Simulation summary

We ran DD-PBE0 on HSE06 geometries on In on Hf's site next to a vacancy of O in monoclinic HfO2 in P21/c (charge -2, spin 1/2, on the O site with 3 Hf at a mean 2.08 Å, about C1 symmetry, nucleus: Hf with 7 O at 2.08 to 2.23 Å, 3.33 Å from the atom with the most spin) and found that its net spin on the atom (in its Voronoi cell) is 0.095 electrons.
We ran r2SCAN + T-matrix and Boltzmann transport on Pd at the Si position (Pd<sub>Si</sub>) in zinc-blende Ge<sub>0.5</sub>Si<sub>0.5</sub> in F-43m, no. 216 (ordered cell, neutral defect) (remark: this method missed its lab check; may not be converged in the phonon mesh; rough, as its electronic state depends on the k-points; the real, disordered material conducts heat much less well; rough, as an atom is too loosely held to be harmonic) and found that its threshold defect concentration (lowering the lattice thermal conductivity at 300 K by 10%) is 3.9e+17 cm⁻³ and its threshold defect concentration (lowering the lattice thermal conductivity at 300 K by 50%) is 8.9e+18 cm⁻³.